Formula  Space group  Theory  Electronic heat capacity coefficient γ_el [mJ/(mol K²)]
ThSi2-type barium digermanide  -  PBEsol with the coupling to phonons  5.36
AcSn2Tc4  Cmmm  PBEsol with the coupling to phonons  9.99
L10 HgPt  -  PBEsol with the coupling to phonons  1.49
Ca2TlGa  Fm-3m  PBEsol with the coupling to phonons  6.73